| formula | case | method | remark | mean nearest-neighbor distance of H [Å] | shortest nearest-neighbor distance of H [Å] | longest nearest-neighbor distance of H [Å] | displacement of H from the lattice site [Å] | mean nearest-neighbor distance of the replaced atom in the undoped host [Å] |
|---|---|---|---|---|---|---|---|---|
| H-doped ZnO (P63mc, 1.39% of O sites substituted, 5.9×10²⁰ cm⁻³) | neutral impurities periodically arranged on sites of 3m symmetry, cell dimensions from r2SCAN for the undoped crystal | r²SCAN | not checked against measurements | 2.054 | 1.933 | 2.419 | 0.15 | 1.973 |